{"compound": "bare (0001) face of ruthenium", "system": "reaction Hf(NEtMe)4 → C12H31HfN4* + H* (by C-H scission; Hf(NEtMe)4 = tetrakis(ethylmethylamido)hafnium) at a full inhibitor layer of acetylacetone (enol) (bound by Hacac → C5H7O2* + ½ H2; 2.5 per nm²), A = 1.57 nm² per cell", "method": "rev-vdW-DF2//r²SCAN+rVV10", "remark": "not checked against measurements; a product has no bond to the surface, and might desorb; the inhibitors move aside, over an unknown barrier", "reaction energy to the adsorbed products, relative to the separated reactants [eV]": 0.02}
{"compound": "CH₃CHC* decomposition to CH₂CHC* + H* over Mo/N-terminated β-Mo₂N(001)", "method": "RPBE//rev-vdW-DF2", "remark": "not checked against measurements; the program warned about an electronic state", "surface reaction energy ΔE, each adsorbate in its own cell [eV]": 0.21}
{"compound": "CH₃CCHCCH₂(ads) → CH₂CCHCCH₂(ads) + H(ads) on NiSi(111) with mixed Ni/Si termination", "method": "rev-vdW-DF2", "remark": "not checked against measurements", "surface reaction energy ΔE, each adsorbate in its own cell [eV]": -0.06}
{"compound": "α-AlF3(01-12) at its sixfold site", "system": "ligand transfer F* + Hacac → acac* + HF, which hands acac to a top Al atom (originally bonded to 6 F), 1.92 nm² cell", "method": "rev-vdW-DF2//r²SCAN+rVV10", "remark": "not checked against measurements; the product has a lower form", "E_rxn, isolated reactants to isolated products [eV]": -0.54, "energy to desorb the gaseous product [eV]": 1.44}
{"compound": "bare TiN(100) surface", "system": "reaction MoOF4 → MoOF3* + F* at a full inhibitor layer of butanethiol (bound by BuSH → C4H9S* + ½ H2; 5.6 per nm²), A = 1.78 nm² per cell", "method": "rev-vdW-DF2//r²SCAN+rVV10", "remark": "not checked against measurements; other bonds change too; the inhibitors move aside, over an unknown barrier; the reference layer relaxed to a lower form", "reaction energy to the adsorbed products, relative to the separated reactants [eV]": -0.97}
{"compound": "a-HfO₂ slab with 6.7 surface OH per nm²", "system": "reaction [C6H13S]* + Hf(NMe2)4 → NMe2* + [C6H13S]Hf(NMe2)3 (Hf(NMe2)4 = tetrakis(dimethylamido)hafnium) at a full inhibitor layer of hexanethiol (bound by HexSH + OH* → C6H13S* + H2O; 4.2 per nm²), less one molecule per cell,, A = 1.19 nm² per cell", "method": "HSE06-D3(BJ)//r²SCAN+rVV10", "remark": "not checked against measurements; in the adsorbed product the ligand only bridges to the surface; one patch of a glass that a learned potential made", "reaction energy to the adsorbed products, relative to the separated reactants [eV]": 0.00}
{"compound": "bond scission of adsorbed WO₂Br₂ that gives WOBr₂* and O* on tungsten (110)", "method": "r²SCAN+rVV10//rev-vdW-DF2", "remark": "this method puts whole depositions too far uphill; a bond is so stretched that an adsorbate may be little more than its pieces", "surface reaction energy ΔE, each adsorbate in its own cell [eV]": -0.26}
{"compound": "elementary step N(CH₃)₂* → CH₃NCH₂* + H* on the Al-terminated (110) surface of γ-TiAl", "method": "r²SCAN+rVV10//rev-vdW-DF2", "remark": "not checked against measurements; the slab's lower magnetic state isn't used", "surface reaction energy ΔE, each adsorbate in its own cell [eV]": 0.04}
{"compound": "CH₃CH(CH₂)CH₃ transfer from Al(CH₃CH(CH₂)CH₃)3F* to IrF₅* forming Al(CH₃CH(CH₂)CH₃)2F* and Ir(CH₃CH(CH₂)CH₃)F₅* on Al/Ir-terminated IrAl(110)", "method": "r²SCAN+rVV10//rev-vdW-DF2", "remark": "this method puts whole depositions too far uphill; a bond is so stretched that an adsorbate may be little more than its pieces", "surface reaction energy ΔE, each adsorbate in its own cell [eV]": -1.06}
{"compound": "the reaction CH3C(O)CH2O* → CH3C(CH2)O* + O* on Cu(111)", "method": "optB88-vdW//rev-vdW-DF2", "remark": "not checked against measurements", "surface reaction energy ΔE, each adsorbate in its own cell [eV]": 0.25}
{"compound": "reaction ring-C6* → chain-C6* on Al/Co-terminated CoAl(110)", "system": "chain-C6: a chain of bare carbon atoms, ring-C6: a ring of bare carbon atoms", "method": "optB88-vdW//rev-vdW-DF2", "remark": "not checked against measurements", "surface reaction energy ΔE, each adsorbate in its own cell [eV]": -1.83}
{"compound": "Rh(C₂H₅)(PF₃)₂* + H* -> Rh(PF₃)₂* + C₂H₆* on Al/Rh-terminated RhAl (110)", "method": "RPBE//rev-vdW-DF2", "remark": "this method puts whole depositions too far uphill", "surface reaction energy ΔE, each adsorbate in its own cell [eV]": -1.17}